Calculated properties

When a C atom (in C6H10; bonded to 2 C, and to O of the surface) of reacted 3-hexyne (inserted into a surface Si-O bond) on dried a-SiO2 with strained, exposed Si atoms and 1.4 free OH groups per nm² (coverage 0.69 per nm²) is calculated with HSE06 ΔSCF on r2SCAN+rVV10 geometries (remark: not checked against measurements; one small patch, and a learned potential made the glass; the surface is metastable, as it has a lower form; other products may be lower), the core-level C 1s binding-energy shift (relative to C bonded to 2 C in gaseous hexyne) is 2.15 eV.
When a C atom (bonded to 3 H and C; 2.4 Å above the adsorbate-free surface's top heavy atom) of intact adsorbed C2H6 on Ru(0001), with a quarter layer of O in hcp hollows (2×2) (coverage 0.99 per nm²) is calculated with r2SCAN ΔSCF on r2SCAN+rVV10 geometries (remark: not checked against measurements), the C 1s core-electron binding energy shift (ΔCEBE) from C attached to 3 H and another C in an isolated C2H6 molecule, with the adsorbate-free slab's work function added is -1.14 eV, the C 1s core-level shift in the initial-state approximation (referenced to C bonded to 3 H and C in gas-phase C2H6, with the pre-adsorption work function added) is 0.82 eV and the final-state relaxation component of the C 1s chemical shift referenced to C bonded to 3 H and C in the free C2H6 molecule after adding the work function of the surface without the adsorbate is -1.96 eV.